Computed values

formula	symmetry	case	method	remark	result
InScS₃(10-10) surface	No. 194	14.4 Å thick	DFT-PBE	-	conduction band minimum below the vacuum level 4.66 eV
Al3PAs2	I-4m2	neutral P vacancy, 30-atom cell	AM05	-	total spin moment per cell 1 μ_B; max. atomic spin moment ms 0.137 μ_B
MnFePtGa	F-43m	(110) surface, 8.5 Å film	DFT-PBE	-	electron work function 4.69 eV
HfPN₃	No. 38	Ge substituting for P, 1 in every 6 substituted	DFT-PBEsol	doubtful	total spin moment per cell 0.387 μ_B; max. atomic spin moment ms 0.022 μ_B
3R-tungsten disulphide	No. 160	two-dimensional structure, 3 monolayers	PBE+D3(BJ)	-	energy of cleavage 0.58 J/m^2
Sr₂TiSnO₆	No. 123	-	MACE-MPA-0 (machine-learned potential)	-	cell volume per atom 13.0 Å^3/atom
InAlSbBi	No. 160	neutral Sb vacancy defect, 28-atom supercell, elemental reference states	DFT (LDA)	doubtful: it includes the strain energy of another functional's geometry	E_form 2.89 eV
MgZn5S6	Cm	neutral S vacancy (site 4 of 6), 36-atom cell	DFT-PBE	-	average nearest-neighbor outward relaxation at the defect site -0.208 Å; largest displacement magnitude among host-lattice atoms 0.556 Å